First-principles data

Formula & Space group & System & Functional & Remark & Result \\
\hline
Ge3Si3N8 & C2 & neutral Si vacancy (site 1 of 2), 28-atom cell & PBE+D3 & - & net spin magnetic moment per cell 4 μ_B; maximum site-projected spin moment 0.630 μ_B \\
ordered W$_{0.5}$Mo$_{0.5}$S$_{2}$ & - & indium on the molybdenum site in a sheet, +1% in-plane biaxial strain, 25% In doping & GGA-PBE & doubtful & net spin magnetic moment per cell 0.948 μ_B \\
NaNbO3 & R3c & P substituting for O, 1 in 18 & HSE06+D3(BJ) & doubtful & net spin magnetic moment per cell 0.111 μ_B; maximum site-projected spin moment 0.050 μ_B \\
SnGe2Si3N8 & C2 & neutral N vacancy (site 1 of 4), 28-atom cell & GGA-PBEsol & doubtful & net spin magnetic moment per cell 0.487 μ_B; maximum site-projected spin moment 0.082 μ_B \\
monoclinic ordered Cd$_{0.2}$Zn$_{0.8}$Se & Cm & iodine on the selenium site (site 5 of 5), sublattice concentration 1/15 & optB88-vdW & doubtful: the moment doesn't fit the electron count, so bands are partly filled on this k-mesh & net spin magnetic moment per cell 0.534 μ_B; maximum site-projected spin moment 0.045 μ_B \\
monoclinic SiGe$_{2}$N$_{4}$ & P2$_{1}$/m & aluminum on the silicon site, sublattice concentration 1/4 & GGA-PBE & doubtful: the moment doesn't fit the electron count, so bands are partly filled on this k-mesh & net spin magnetic moment per cell 0.777 μ_B; maximum site-projected spin moment 0.159 μ_B \\
hexagonal Co$_{3}$Zn$_{2}$O$_{8}$ & P6$_{3}$mc & copper on the zinc site (4-fold site), sublattice concentration 1/4 & LDA+U & - & net spin magnetic moment per cell 4.999 μ_B; maximum site-projected spin moment 0.768 μ_B \\
RuCuAl4 & P4/nmm & Mn substituting for Ru, 1 in 4 & r²SCAN & doubtful & net spin magnetic moment per cell 3.864 μ_B \\
rhombohedral ordered Sn$_{0.2}$Si$_{0.8}$C & R3m & nitrogen on the carbon site (site 3 of 5), 20% N substitution & GGA-PBE & doubtful & net spin magnetic moment per cell 0.230 μ_B; maximum site-projected spin moment 0.046 μ_B \\
monoclinic ordered Si$_{0.5}$Ge$_{2.5}$N$_{4}$ & Pm & gallium on the germanium site (site 5 of 5), sublattice concentration 1/10 & revPBE & doubtful & net spin magnetic moment per cell 0.174 μ_B; maximum site-projected spin moment 0.033 μ_B \\
YF3 & Pm-3m & Sn substituting for Y, 1 in 8 & LAK & - & net spin magnetic moment per cell 1 μ_B; maximum site-projected spin moment 0.457 μ_B \\
GeSi3 & P3m1 & As substituting for Si (site 5 of 9), 1 in 27 & GGA-PBE & doubtful & net spin magnetic moment per cell 0.111 μ_B; maximum site-projected spin moment 0.007 μ_B \\
triclinic CaFeP$_{2}$O$_{7}$ & P-1 & neutral oxygen vacancy (site 7 of 7), periodic cell with 44 atoms & r²SCAN & - & net spin magnetic moment per cell 16 μ_B; maximum site-projected spin moment 3.531 μ_B \\
rhombohedral SiC & R3m & neutral silicon vacancy, (111)-oriented, in-plane biaxial strain of -1%, supercell size 54 atoms & GGA-PBEsol & doubtful: the moment doesn't fit the electron count, so bands are partly filled on this k-mesh & net spin magnetic moment per cell 1.556 μ_B; maximum site-projected spin moment 0.313 μ_B \\
tetragonal Ge$_{2}$CO$_{2}$ & I-4m2 & neutral germanium vacancy, periodic cell with 25 atoms & PBE+D3(BJ) & - & net spin magnetic moment per cell 2 μ_B; maximum site-projected spin moment 0.422 μ_B \\
monoclinic Y$_{2}$GeSiO$_{7}$ & Cm & neutral yttrium vacancy, periodic cell with 33 atoms & GGA-PBEsol & doubtful & net spin magnetic moment per cell 3 μ_B \\